First-principles data

Task: estimate the r²SCAN result for the yttrium–oxygen complex (Y_Ca–O_F) in cubic calcium fluoride (CaF2) (No. 225) (remark: the host may rearrange around O_F–Y_Ca(+2)).
Answer: double donor level (+2/+1) above Ev 0.44 eV

Task: estimate the r2SCAN with HSE06 band edges result for lithium at the strontium position in trigonal BaSr2MgSi2O8 (No. 164) (in the growth that favours it most) (remark: further charges may be stable).
Answer: ΔEf(q = 0) with the Fermi energy at the VBM 1.75 eV and ΔEf(q = -1) with the Fermi energy at the VBM 3.09 eV

Q: What does r²SCAN give for a (11-20) slab of hexagonal Eu(ClO4)3 (No. 176) (top layer O, then 2 O, a half layer of Cl2O2, 2 O, Cl, 2 O and Cl)?
A: The change in distance of the outermost O atoms from the slab midplane on relaxation is -0.06 Å.

Q: What does r²SCAN give for a (100) slab of cubic intermetallic CaAu5 (No. 216) (top layer Au, then 2 Au and, on the other side, top layer 2 Au, then Ca)?
A: The average surface energy is 0.89 J m⁻² and the mean surface stress (fxx + fyy)/2 (tension positive) is 1.4 N/m.